According to HSE, a palladium-on-tungsten substitution in 2H-WSe2 has a shortest Pd–Se bond length, q = -2 of 2.41 angstrom and a Δr(Pd) from the lattice site, q = -2 of 0.65 angstrom.